Simulation summary

Compound  Symmetry  System  Functional  Remark  E<sub>f</sub> [eV]
FeCoNi4  Pmm2  neutral Co vacancy, 36-atom cell, from the pure elements  DFT-r2SCAN  -  1.76
triclinic InHS  P-1, triclinic  neutral missing indium atom, 24-atom host supercell, chemical potentials taken from the elemental phases  rVV10  -  2.68
tetragonal TaCuAl<sub>6</sub>  P4/mmm, tetragonal  neutral aluminum-on-tantalum antisite defect, 32-atom host supercell, chemical potentials taken from the elemental phases  r²SCAN+SOC  -  0.79
tetragonal La<sub>2</sub>MnAuN  P4/mmm, tetragonal  neutral missing lanthanum atom, 30-atom host supercell, chemical potentials taken from the elemental phases  r²SCAN+rVV10  -  2.99
hexagonal BaAgBi  P-6m2, hexagonal  neutral missing silver atom, 24-atom host supercell, chemical potentials taken from the elemental phases  DFT-PBEsol  -  0.42
monoclinic Co<sub>4</sub>Cu<sub>7</sub>Al  Cm, monoclinic  neutral missing cobalt atom (next to 1 Al, 4 Co and 7 Cu), 36-atom host supercell, chemical potentials taken from the elemental phases  optPBE-vdW  doubtful: it includes the strain energy of another functional's geometry  0.76
triclinic Ga<sub>5</sub>AlP<sub>2</sub>Sb<sub>4</sub>  P1, triclinic  neutral missing gallium atom (site 3 of 3), 24-atom host supercell, chemical potentials taken from the elemental phases  SOGGA11  doubtful  1.76
orthorhombic ZrInSb<sub>2</sub>  Amm2, orthorhombic  neutral indium-on-zirconium antisite defect, 24-atom host supercell, chemical potentials taken from the elemental phases  PET-OMat-S (machine-learned potential)  -  2.00
orthorhombic BaAg<sub>2</sub>GeS<sub>4</sub>  I222, orthorhombic  neutral missing germanium atom, 32-atom host supercell, chemical potentials taken from the elemental phases  DFT-PBEsol  -  3.40
rhombohedral SrCeN<sub>2</sub>  R-3m, rhombohedral  neutral missing strontium atom, 28-atom host supercell, chemical potentials taken from the elemental phases  PET-OMat-S (machine-learned potential)  -  4.09
monoclinic Sc<sub>2</sub>S<sub>3</sub>  C2/c, monoclinic  neutral missing scandium atom (site 1 of 2), supercell size: 30 atoms, chemical potential limit: Sc-rich  mBEEF  doubtful: it includes the strain energy of another functional's geometry  9.08
monoclinic Ga<sub>3</sub>Al<sub>5</sub>N<sub>7</sub>As  Cm, monoclinic  neutral missing nitrogen atom (site 1 of 7), 32-atom host supercell, chemical potentials taken from the elemental phases  DFT-HSE06  doubtful: it includes the strain energy of another functional's geometry  5.27
rhombohedral MgHfO<sub>3</sub>  R-3, rhombohedral  neutral xenon at an interstitial site, 70-atom host supercell, chemical potentials taken from the elemental phases  DFT-HSE06  doubtful: it includes the strain energy of another functional's geometry  10.75
tetragonal Ti<sub>5</sub>Ge<sub>2</sub>Sb  I4/mcm, tetragonal  neutral missing antimony atom, 32-atom host supercell, chemical potentials taken from the elemental phases  DFT-r2SCAN  -  5.10
monoclinic Co<sub>2</sub>Pt<sub>3</sub>Ni<sub>4</sub>  C2/m, monoclinic  neutral cobalt-on-platinum antisite defect (next to 4 Co, 6 Ni and 2 Pt), 36-atom host supercell, chemical potentials taken from the elemental phases  DFT-PBEsol  -  0.24
SnGe  P-4m2  neutral Cu interstitial, 32-atom cell, Ge-rich  DFT-r2SCAN  -  1.34
monoclinic ordered PdSe<sub>0.5</sub>S<sub>1.5</sub>  Pc, monoclinic  neutral missing selenium atom, 24-atom host supercell, chemical potentials taken from the elemental phases  optB88-vdW  -  1.83
rhombohedral ordered MgS<sub>0.5</sub>Te<sub>0.5</sub>  R3m, rhombohedral  neutral missing tellurium atom, 64-atom host supercell, chemical potentials taken from the elemental phases  DFT-HSE06  doubtful: it includes the strain energy of another functional's geometry  3.05
Mg3Cd3STe5  P3m1  neutral Cd vacancy (next to 4 Te), 48-atom cell, from the pure elements  DFT-PBEsol  doubtful  2.40
tetragonal CaMoO<sub>4</sub>  I4<sub>1</sub>/amd, tetragonal  neutral missing oxygen atom, 48-atom host supercell, chemical potentials taken from the elemental phases  DFT-PBEsol  -  5.16
trigonal Hf<sub>2</sub>Pt<sub>2</sub>S<sub>3</sub>Se<sub>5</sub>  P3m1, trigonal  neutral oxygen at an interstitial site, 48-atom host supercell, chemical potentials taken from the elemental phases  DFT-PBEsol  doubtful: it includes the strain energy of another functional's geometry  -1.71
monoclinic Mg<sub>2</sub>CdZn<sub>3</sub>S<sub>6</sub>  Cm, monoclinic  neutral missing zinc atom (site 1 of 3), 48-atom host supercell, chemical potentials taken from the elemental phases  DFT-PBEsol  doubtful: it relaxed to a cell whose proportions differ from the given one's by over 8%  4.48
orthorhombic Sc<sub>2</sub>Pd<sub>2</sub>Ga  Immm, orthorhombic  neutral missing palladium atom, 30-atom host supercell, chemical potentials taken from the elemental phases  DFT-PBEsol  -  2.18
tetragonal La<sub>12</sub>AlSn<sub>3</sub>  P4/mmm, tetragonal  neutral tin interstitial, 32-atom host supercell, chemical potentials taken from the elemental phases  DFT-r2SCAN  -  0.84
orthorhombic ordered Si<sub>0.5</sub>Ge<sub>0.5</sub>  Pmmn, orthorhombic  neutral lithium at an interstitial site, supercell size: 32 atoms, chemical potential limit: Ge-rich  PET-MAD-S 1.6 (machine-learned potential)  -  -0.28
MgScNi  P4/mmm  neutral Sc vacancy, 24-atom cell, from the pure elements  DFT-r2SCAN  doubtful  2.49
hexagonal Ti<sub>6</sub>GaSi  P-6m2, hexagonal  neutral missing titanium atom (site 2 of 2), 24-atom host supercell, chemical potentials taken from the elemental phases  AM05  doubtful: it includes the strain energy of another functional's geometry  2.02
tetragonal Ti<sub>2</sub>Pd<sub>2</sub>Au<sub>2</sub>InAl  P-4m2, tetragonal  neutral indium-on-aluminum antisite defect, 32-atom host supercell, chemical potentials taken from the elemental phases  SevenNet-0 (machine-learned potential)  -  0.71
orthorhombic CaCoOS  Cmc2<sub>1</sub>, orthorhombic  neutral cobalt interstitial, 32-atom host supercell, chemical potentials taken from the elemental phases  DFT-r2SCAN  -  2.24
rhombohedral HfTa<sub>2</sub>VC<sub>3</sub>  R3m, rhombohedral  neutral missing tantalum atom (site 1 of 2), 28-atom host supercell, chemical potentials taken from the elemental phases  DFT (LDA)  doubtful: it includes the strain energy of another functional's geometry  4.95
hexagonal Mo<sub>3</sub>InS<sub>3</sub>  P6<sub>3</sub>/m, hexagonal  neutral molybdenum-on-indium antisite defect, 28-atom host supercell, chemical potentials taken from the elemental phases  DFT-r2SCAN  -  2.90
monoclinic Au<sub>6</sub>AgIn<sub>3</sub>  P2<sub>1</sub>/m, monoclinic  neutral missing indium atom (next to 1 Ag and 8 Au), 40-atom host supercell, chemical potentials taken from the elemental phases  SevenNet-0 (machine-learned potential)  -  1.13